Formula & Functional & q(Cu) (Hirshfeld, reactant 1) [e] & Second reactant's reacting C–H bond length [angstrom] & C–H Mayer bond order in the second reactant (reacting bond) & C Hirshfeld charge (reactant 2) [e] \\
\hline
the gas-phase oxidative addition CuI + CH4 → CuH(CH3)I & ωB97X-D3(BJ) & 0.36 & 1.10 & 1.00 & -0.17 \\